Calculated properties

We ran transition-state theory on RPBE//r2SCAN+rVV10 on the reaction C2H5* + H* → C2H6(g) (recombinative desorption) at two bonded surface atoms (Ga-C2H5 and P-H) on GaP(110) slab, otherwise clean (simulation cell of area 1.25 nm²) (remark: r2SCAN+rVV10 missed its lab check on barriers; a higher saddle may lie on the way) and found that its log₁₀ k at 400 °C (barrier crossing, k in s⁻¹) is 0.1, its log₁₀ k at 550 °C (barrier crossing, k in s⁻¹) is 2.4 and its log₁₀ k at 700 °C (barrier crossing, k in s⁻¹) is 4.0. We ran rev-vdW-DF2 on an ordered monolayer of the carboxylic acid C13H23F3O2 (R-COOH → RCOO* + ½ H2, R = 12,12,12-trifluorododecyl) on clean TiN(100) surface (surface density 4.48 molecules per nm², 2 in each cell) and found that its number of gauche dihedrals in the tail chains is 0 per cell, its average number of bonds to the surface is 2 per molecule and its mean bonding distance between oxygen in the molecule and titanium in the surface is 2.08 Å. We ran r2SCAN ΔSCF on HSE06 geometries on an O atom (bonded to 3 Hf at 2.04 to 2.31 Å; 5.0 Å from the defect's centre; 4.2 Å into the amorphous HfO2 from the interface) at an O vacancy (charge 0; 0.4 Å into the amorphous HfO2 from the interface) in a stack of a-HfO2-coated a-In3GaZn2O8 (remark: atoms' shifts narrowly missed their lab check; one small model of the interface) and found that its O 1s core-level shift with respect to the mean binding energy in the interior of a-HfO2 without the defect is -0.16 eV. When a W atom (in F5W; bonded to 5 F, and to O of the surface) of the adsorbed product of the step O-H* + WF6 → O-WF5* + HF on α-quartz SiO2(10-10) (vicinal silanol density 7.6 nm⁻²) (coverage = 0.76/nm2) is calculated with r2SCAN on r2SCAN+rVV10 geometries (remark: the product may have lower forms), the net Bader charge of the tungsten atom in the ground state is 3.38 e. When substitutional N on the O site adjacent to substitutional N on the O site in rutile tin dioxide in P42/mnm (charge +2, spin 1, about C1 symmetry, nucleus: Sn with 4 O at 1.94 to 2.08 Å and 2 N at 2.12 to 2.41 Å, 2.12 Å from the atom with the most spin) is calculated with PBEsol on HSE06 geometries, the atomic spin population (Voronoi partitioning) is 0.037 electrons. When a Ga atom (bonded to 4 O; 3.53 Å from the defect) at interstitial H (charge +1; as a hydroxyl; nearest metals Ga at 2.3 Å, Ga at 2.5 Å, Ga at 2.6 Å, Ga at 2.7 Å and Ga at 2.9 Å) in In-Ga-O in the amorphous phase (In:Ga at. ratio 1:5) is calculated with r2SCAN (remark: not checked against measurements; a learned potential made the glass; without the cell's charged background, about 0.2 eV higher per unit of positive charge; with the core hole its sign may differ), the initial-state ΔBE(Ga 1s) vs. the Ga mean in the defect-free film is -0.05 eV and the Ga 1s BE shift (initial state only, same atom, defective minus pristine) is 0.05 eV. When RuCl4* dissociating into RuCl3* and Cl* on Ru/Si-terminated RuSi (CsCl type) (110) precovered with 4.1 N(CH3)2 per square nanometre (A = 0.97 nm²) is calculated with r2SCAN+rVV10//rev-vdW-DF2 (remark: the same calculation in rev-vdW-DF2 missed its lab check on clean surfaces' barriers; the saddle has no imaginary mode on a rigid slab; the surface itself rearranges; the layer rearranges into a higher form than its reference, and a lower one may exist; any barrier to entering the layer is left out; may be bound too weakly, as this method favours another spin), the saddle-point energy with respect to the gaseous reactant is -1.27 eV. We ran optB86b-vdW on a bilayer of GaSe-type GaInS2 (S-Ga-In-S from the bottom) on SnSe2 sliding from AbC AccA to AbC BaaB stacking (stacking listed bottom to top, anions in uppercase, layers strained to a common in-plane lattice constant) (remark: not checked against measurements; sensitive to the choice of valence shells) and found that its interlayer binding energy (in AbC AccA stacking) is 18.99 meV/Å², its ΔE_slide out of AbC AccA stacking is 14.98 meV per unit cell, its activation energy for interlayer sliding per unit area from AbC AccA stacking is 1.214 meV/Å^2, its per-cell sliding energy barrier out of AbC BaaB stacking is 14.81 meV per unit cell and its ideal interlayer shear strength for sliding from AbC AccA stacking is 263 MPa. We ran r2SCAN+rVV10 on the reaction Hf(OH)* + 3 F* → Hf vacancy + HfF3(OH)(g) at a top Hf atom (originally bonded to 6 F; already out on the surface, 6.3 Å from its lattice site) on surface-fluorinated monoclinic HfO2(-111) (F coverage: 18.3 atoms/nm²) (rebuilt surface geometry, in-plane cell area 1.31 nm²) (remark: not checked against measurements; the surface has many rebuilt forms, and lower ones may exist; the surface is metastable, as it has a lower form) and found that its desorption energy (E_des) of the etch product is 2.82 eV. We ran r2SCAN on an O atom (bonded to 4 Zn at 1.95 to 2.04 Å) in non-crystalline In–Ga–Zn oxide with [In]:[Ga]:[Zn] = 2:1:3 (melt-quench model no. 4, without defects) (remark: such values missed their lab check; a learned potential made the glass) and found that its C_Q(¹⁷O) is 2.81 MHz and its electric-field-gradient (EFG) asymmetry η is 0.48. When the bond scission step Al(CH3)2Cl* → Al(CH3)2* + Cl* on the Al/Sc-terminated (111) facet of Al3Sc at an initial coverage of 7.7 Br* per nm² (A = 1.16 nm²) is calculated with optB88-vdW//rev-vdW-DF2 (remark: the same calculation in rev-vdW-DF2 missed its lab check on clean surfaces' barriers; the saddle has no imaginary mode on a rigid slab; the saddle is mainly another motion than the bond's breaking), the forward activation barrier from the adsorbed reactant is 1.03 eV. When Cl interstitial in amorphous In2O3 (E_F = E_CBM, μ = ½E(Cl2)) is calculated with r2SCAN (remark: a learned potential made the glass; not checked against measurements), the std. dev. of formation energy over sites, q = -1 is 0.39 eV. When an isolated V adatom at a close-packed step of the V(110) surface is calculated with RPBE (remark: the same calculation in r2SCAN+rVV10 missed its lab check on barriers; functionals disagree on its spin), the upper-terrace diffusion barrier (hopping) is 0.119 eV, the migration barrier along the step bottom, by hopping is 0.204 eV, the E_hop for descent over the step (from the upper edge) is 1.248 eV, the Ehrlich-Schwoebel (ES) barrier, hopping mechanism, as descent saddle minus terrace saddle is 1.291 eV, the activation energy for step descent via the exchange mechanism, starting at the upper edge is 0.312 eV and the Schwoebel barrier for exchange at the step edge (descent saddle less terrace saddle) is 0.355 eV. We ran r2SCAN on F in an interstitial position adjacent to substitutional Zn on the Ga site in wurtzite gallium nitride (charge 0, atom: N with 1 F at 1.53 Å and 3 Ga at 1.94 to 2.00 Å, 1.5 Å from the defect) and found that its net Bader charge on N in the ground state is -0.83 e and its N Bader charge variation ΔQ with respect to the perfect lattice is 0.78 e. When Lu on Hf's site next to Si on Hf's site in monoclinic HfO2 in P21/c (charge 0, spin 1/2, about C1 symmetry, nucleus: Si with 5 O at 1.67 to 1.84 Å, part of the defect, 2.95 Å from the atom with the most spin) is calculated with HSE06 (remark: a lower, rearranged state exists; the isotropic part lacks core polarization), the smallest-magnitude principal value of the ²⁹Si hyperfine tensor is 17.8 MHz, the median-magnitude eigenvalue of A(²⁹Si) is 18.7 MHz and the largest-magnitude principal component of A(²⁹Si) is 19.2 MHz. We ran r2SCAN+rVV10 on an isolated slab with 6 metal-atom layers built from bulk ferroelectric Pca21 ZrO2 in the (010) orientation (polar axis: c, supercell: 2×1 (54 Å²), surfaces: bare, defects per supercell: 2 Y_Zr + 1 V_O, dopant position: second cation layer) (remark: not checked against measurements; the doped film is only metastable) and found that its layer-resolved mean bond-vector change on doping, cation layer 1 from the dopant side is 0.27 Å, its layer-resolved mean bond-vector change on doping, cation layer 2 from the dopant side is 0.60 Å, its layer-resolved mean bond-vector change on doping, cation layer 3 from the dopant side is 0.40 Å, its layer-resolved mean bond-vector change on doping, cation layer 4 from the dopant side is 0.11 Å, its layer-resolved mean bond-vector change on doping, cation layer 5 from the dopant side is 0.04 Å and its layer-resolved mean bond-vector change on doping, cation layer 6 from the dopant side is 0.02 Å. When the fluorine–oxygen-vacancy complex in the vicinity of the Si(001)–HfSiO4 interface (0.4 Å inside the amorphous HfSiO4 layer from interface 1, the top (001) Si face) is calculated with HISS (remark: one site in one model; not checked against measurements), the passivation energy E_pass vs. molecular F2 (E_F = E_v + E_g/2 of Si, exothermic if negative) is -4.91 eV and the passivation energy with HF, releasing 1/2 H2 (negative if exothermic, Fermi level at Si midgap) is -1.86 eV. We ran r2SCAN on substitutional Sc on the Mg site adjacent to substitutional B on the Mg site in B1 magnesium oxide (charge +2, Cs symmetry, local vibrational mode: the highest of 4) (remark: its lab check passed, but had no case like this) and found that its harmonic vibrational frequency shift on substituting ¹⁰B for the defect's ¹¹B is 41.9 cm⁻¹. We ran DD-r2SCAN + one-dimensional multiphonon theory with HSE06 coupling on a vacancy on the Ti sublattice in rutile titanium dioxide in P42/mnm (net spin moment: 1 μB for charge -1, 0 μB for charge -2, metastable defect configuration for charge -2) (remark: one charge is never the lowest (negative U); depends on the cell's size; other routes probably dominate; such values missed their lab check badly, and real capture can be far faster) and found that its direct multiphonon-emission cross section for conduction-band electron capture at 300 K, q = -1 is 7.6e-17 cm². We ran RPBE//rev-vdW-DF2 on NH2NH/Mo(321) with 1.8 acac nm⁻² preadsorbed (1.67 nm² cell, acac: acetylacetonate) (remark: the same calculation in rev-vdW-DF2 missed its lab check on clean surfaces; the layer has a lower arrangement that the search missed) and found that its formation energy relative to NH3(g) and H2(g) is 0.87 eV. We ran binary-encounter-Bethe (BEB) theory on G0W0 levels//ωB97X-D3(BJ) on gaseous SrCp2 (name: bis(cyclopentadienyl)strontium) (remark: not checked against measurements) and found that its electron energy at the peak of the ionisation cross section is 66 eV. When anatase TiO2 with 1 Pb for Ti and 2 F for O in 16 formula units (lowest arrangement found, stress-free, space group P-4m2, the ideal anatase cell's axes a ≤ b) is calculated with r2SCAN+rVV10 (remark: not checked against measurements), the cell parameter a is 3.778 Å, the lattice parameter b is 3.778 Å, the length of lattice vector c is 10.045 Å and the V_f.u. is 35.85 Å^3. When the etch step CHF3(g) → CHF2 (on 1 As) + F (on 1 In) (CHF3 breaking its C-F bond) on clean InAs(110) surface (in-plane cell area of 1.57 nm²) is calculated with r2SCAN+rVV10 (remark: charges from the smooth valence density), the q_Bader(TS) summed over the atoms from the gas is -0.28 e and the net charge of the gas-derived atoms from Bader analysis of the adsorbed product state is -0.99 e. When a single tungsten adatom on Ta(110) whose surface layer is a quarter Ru is calculated with r2SCAN+rVV10 (remark: not checked against measurements; the added element's arrangement is assumed), the surface migration energy by the hopping mechanism, easiest direction is 1.696 eV and the surface exchange barrier is 1.124 eV.